Q: What does rev-vdW-DF2 give for HfTi7Si8 (space group Pm) (biaxial ε∥ = -3%, (001) plane)?
A: The DOS near EF (about ±0.4 eV) is 0.405 states/eV per atom.

Q: What does r²SCAN give for MnCoPd6 (space group P4/mmm)?
A: The DOS near EF (about ±0.2 eV) is 0.810 states/eV per atom, the spin polarization around the Fermi energy is -41.89 % and the largest single-site spin moment (m_max) is 4.130 Bohr magnetons.

Task: estimate the GGA-PBEsol result for MoWN2 (space group P-6m2) (biaxial ε∥ = +1.6%, (10-10) plane).
Answer: length of lattice vector c 11.60 Å, ρ_calc 12.47 g cm⁻³, average nearest-neighbour interatomic distance 2.160 Å, shortest center-to-vertex distance in the W coordination polyhedron 2.143 Å, maximum first-shell W–neighbour separation r_max 2.208 Å and εzz (z normal to the (10-10) plane) -1.026 %

Task: estimate the HSE06@PBE result for SnSi7C8 (space group Cm) (under 9 GPa pressure).
Answer: calculated direct gap Eg,dir 2.575 eV